Simulation summary

Task: estimate the DFT-r2SCAN result for orthorhombic CuHfLiS3 in Cmc2_1.
Answer: D_calc 5.13 g cm⁻³, energy above the convex hull of competing phases 17 meV atom⁻¹ and cohesive energy (E_coh) 4.81 eV atom⁻¹

Q: What does DFT-r2SCAN give for hexagonal Pd5Th in P6/mmm?
A: The D_calc is 11.67 g cm⁻³, the energy above the convex hull of competing phases is 81 meV atom⁻¹, the cohesive energy (E_coh) is 5.03 eV atom⁻¹ and the electronic DOS g(EF) is 0.58 per eV per atom.